DFT results

[HSE06 hybrid DFT] SiO2 on Si0.75Ge0.25(001) strained to Si, Si atom (bonded to 3 Si at 2.32 to 2.36 Å and 1 Ge at 2.39 Å; 3.9 Å from the defect's centre; 6.3 Å into the Si0.75Ge0.25 from the interface) at a Ge vacancy (charge -1; spin moment 1 μB; 6.3 Å into the Si0.75Ge0.25 from the interface) in a stack (remark: one small model of the interface; the alloy is an ordered stand-in): intrinsic-atomic-orbital (IAO) charge of Si (ground state) = 0.00 e
[HSE06 hybrid DFT] Si3N4/Si(111) stack, Si atom (bonded to 3 N at 1.76 to 1.87 Å and 1 Si at 2.50 Å; 2.1 Å from the defect's centre; 1.1 Å into the amorphous Si3N4 from the interface) at an N vacancy (charge -1; 1.2 Å into the amorphous Si3N4 from the interface) in a stack (remark: one small model of the interface): intrinsic-atomic-orbital (IAO) charge of Si (ground state) = 0.86 e